Calculated properties

At the optB88-vdW//r2SCAN+rVV10 level, tetrakis(dimethylamido)hafnium adsorbed on a full inhibitor layer of aniline (bound by aniline → C6H6N* + ½ H2; 2.6 per nm²) on bare Mo(110) slab (1.54 nm² supercell) (remark: not checked against measurements) shows a molecular adsorption energy (negative if bound) of -1.03 eV. At the a collision-limit estimate on r2SCAN-D4//PBE0-D3(BJ) level, the gas-phase reaction GeCl3(NEtMe) → GeCl2(NEtMe) + Cl (remark: not checked against measurements) shows a log10 of an upper bound on the high-pressure rate constant in s⁻¹ (200 °C) of -21.2, a log10 of an upper bound on the high-pressure rate constant in s⁻¹ (300 °C) of -14.5 and a log10 of an upper bound on the high-pressure rate constant in s⁻¹ (400 °C) of -9.8. According to r2SCAN+rVV10, one Ne atom in Si<sub>36</sub>F<sub>8</sub>O<sub>68</sub> model of FSG (SiOF) containing 7 atom % F (at rest in the lowest-energy site of one cell, centered 3.19 Å from the nearest atom of the pristine glass, shortest contact Ne–O 3.19 Å) (remark: the glass is a bond-switching model) has a harmonic wavenumber of the guest with the glass held still (highest mode) of 60 cm-1 and a harmonic wavenumber of the guest with the glass held still (2nd highest mode) of 40 cm-1. According to r2SCAN + spin-orbit coupling + Boltzmann transport with a constant mean free path, tetragonal yttrium gold silicide (YAu<sub>2</sub>Si<sub>2</sub>) [#139] (structure optimized with r2SCAN) (remark: the same calculation in r2SCAN missed its lab check) has an apparent carrier density from the size of the mean Hall coefficient at 295 K of 1.66 ×10²² cm⁻³ and a Hall mobility at 295 K per nm of mean free path of 2.13 cm²/(V s). According to r2SCAN+rVV10, a ferroelectric Pca2_1 ZrO<sub>2</sub>(001) film sandwiched between V-terminated VN(111) electrodes under short-circuit conditions (8 cation layers thick, rock-salt VN strained to match the film, abrupt interfaces, single domain, polarization referenced to cubic fluorite, layers numbered from the interface the polarization points away from) (remark: not checked against measurements; the electrode is strained by up to 5.0%) has a density of states at the Fermi level in cation plane 7 of 0.0082 per eV per cation and a density of states at the Fermi level in cation plane 8 of 0.14 per eV per cation. According to scalar-relativistic r2SCAN, an isolated pair of neutral Ti and Pt atoms (lowest electronic state found) has a highest occupied orbital energy (1.3 Å apart) of -3.17 eV, a highest occupied orbital energy (1.4 Å apart) of -3.31 eV, a highest occupied orbital energy (1.5 Å apart) of -3.42 eV, a highest occupied orbital energy (1.6 Å apart) of -3.54 eV, a highest occupied orbital energy (1.8 Å apart) of -3.77 eV and a highest occupied orbital energy (2 Å apart) of -3.99 eV. At the ωB97M-V/SMD//B3LYP-D4 with no outer waters level, the [Ru(NH<sub>3</sub>)<sub>2</sub>(H<sub>2</sub>O)<sub>4</sub>]2+ cation in aqueous media (octahedral, S = 0) shows a HOMO energy of -8.056 eV, a LUMO energy (may be a diffuse state) of 0.394 eV, a continuum solvation energy of -865.2 kJ/mol and a dipole moment (about the center of mass) of 2.85 D. According to ωB97M-V//ωB97X-D3(BJ), the SiF<sub>2</sub>(OH) + F channel of gas-phase SiF<sub>3</sub>(OH) dissociation (remark: not checked against measurements) has a bond dissociation energy at 0 K of 7.04 eV. According to r2SCAN ΔSCF on r2SCAN+rVV10 geometries, a C atom (bonded to 3 H and O; one of 3 alike) of gaseous trimethoxyphosphine (P(OMe)3) (single molecule in vacuum) has a core-level C 1s binding energy (from the vacuum level, calibrated to one measured line) of 292.33 eV, a core-level C 1s binding-energy shift (relative to C bonded to 4 H in gaseous CH4) of 1.49 eV, an initial-state part of the C 1s shift (relative to C bonded to 4 H in gaseous CH4) of 1.96 eV and a final-state (screening) part of the C 1s shift (relative to C bonded to 4 H in gaseous CH4) of -0.47 eV. At the DFT (r2SCAN) level, H at an interstitial site in low-density amorphous InGaZnO<sub>4</sub>, ρ = 4.75 g cm⁻³ (simulation cell of 168 atoms, sample ID 2) (remark: a learned potential made the glass; not checked against measurements; the RPA puts such levels lower in energy) shows a transition level below conduction band (+1/-1, between each charge's most stable site, counting only the hydride at -1) of -0.76 eV and a transition level below conduction band (+1/-1, between each charge's most stable site) of -0.34 eV. According to PBEsol ΔSCF on r2SCAN geometries, P<sub>Al</sub> in wurtzite AlN [#186] (charge +2, atom: Al with 4 N at 1.86 to 2.01 Å, 3.1 Å from the defect) (remark: such values missed their lab check, which had only other elements) has a core-level Al 2p binding-energy shift (relative to the perfect crystal) of 1.20 eV. At the r2SCAN+rVV10 level, polar orthorhombic (Pca21) HfO2 with Sc on 6.25% of the cation sites and F on 3.12% of the anion sites (stress-free, one quasi-random Hf30Sc2O62F2 cell, uniform polarization reversal with the polar and spacer layers swapping roles) shows a mean travel of the anions relative to the cations of 0.561 Å and an effective charge of an anion over its travel of -1.91 e.